Relaxed structures from a DFT study of a free-standing (111) film of 5 cation layers cut from monoclinic (P21/c) ZrO2; with 6 H2O taken up on each face per 49 Å² cell

They can include metastable forms, forms that only their symmetry keeps from distorting, and reference structures, such as a clean host or a free molecule. Many lattices were held, and may come from another functional. Learned potentials proposed many of the starting structures, and made any amorphous part.

A film (24 H, 52 O and 20 Zr atoms), relaxed in r2SCAN+rVV10:
96
Lattice="7.3283 0 0 -3.1496 6.743 0 0 0 34.3" pbc="T T F"
H 4.02 3.179 7.023
O 3.913 2.888 7.932
O 0.163 5.773 7.889
H -0.575 6.243 8.307
H 0.19 4.968 8.441
H 3.968 3.711 8.537
H 4.442 0.013 8.64
H 4.73 1.552 8.613
H 2.387 2.359 8.678
H 0.863 2.68 9.046
O 5.011 0.72 9.055
O 1.596 2.03 9.153
H -1.329 3.717 9.273
H 3.315 5.414 9.251
O 3.969 4.789 9.593
O -0.455 3.605 9.664
H -2.102 5.727 9.912
H -0.459 2.075 10.246
O -1.281 6.158 10.288
O 1.617 5.416 10.662
O -0.335 1.265 10.812
O 3.56 2.104 11.033
Zr 5.066 0.606 11.36
Zr 1.746 1.196 11.353
Zr -0.174 4.693 11.528
Zr 3.203 4.215 11.568
O 1.306 3.222 11.97
O 5.239 4.19 12.075
O 0.059 6.639 12.387
O 3.133 6.036 12.56
O 5.435 1.629 13.164
O 1.128 1.014 13.367
O 3.26 3.494 13.618
O -0.149 4.388 13.756
Zr 5.271 3.417 14.098
Zr 1.393 2.967 14.241
Zr 6.548 0.239 14.361
Zr -0.488 6.513 14.474
O -2.376 5.552 14.817
O 1.519 6.477 14.975
O -0.476 2.193 15.221
O 2.458 1.536 15.464
O 1.776 3.944 16.008
O 4.7 3.28 16.188
O -0.428 5.702 16.461
O 3.461 6.676 16.621
Zr -2.332 5.233 17.045
Zr 1.573 5.707 17.003
Zr 2.843 2.528 17.24
Zr 6.265 2.055 17.283
O 4.377 1.085 17.665
O 0.939 2.058 17.824
O 3.138 4.482 18.098
O -1.268 3.817 18.28
O -1.946 6.225 18.822
O 0.986 5.569 19.065
O 6.32 1.283 19.31
O 2.886 2.21 19.467
Zr 0.999 1.247 19.809
Zr 4.439 0.781 19.926
Zr -0.884 4.795 20.047
Zr 2.567 4.345 20.186
O 0.658 3.372 20.526
O 4.577 4.271 20.67
O 2.532 0.006 20.922
O 2.405 6.134 21.122
O 4.704 1.726 21.725
O 0.449 1.123 21.897
O 2.596 3.573 22.209
O -0.795 4.54 22.316
Zr 0.682 3.064 22.75
Zr 4.629 3.551 22.722
Zr 5.93 0.416 22.919
Zr -1.232 6.567 22.941
O 4.282 5.658 23.252
O 0.857 6.501 23.481
O 6.208 2.353 23.622
O 1.757 1.6 24
H 0.985 5.702 24.054
H 2.544 2.006 24.441
O 0.984 4.13 24.627
O 3.861 3.028 24.716
H 1.877 3.999 24.97
H 4.522 2.413 25.062
O -1.053 5.731 25.12
O 6.028 0.306 25.227
H -0.326 5.081 25.238
H 6.442 1.108 25.635
H -1.843 5.417 25.611
H 0.125 3.003 25.733
H 3.929 4.101 25.747
H 3.232 6.268 25.703
O 4.015 4.907 26.383
O -0.305 2.491 26.458
H 0.425 2.23 27.026
H 4.078 4.564 27.277
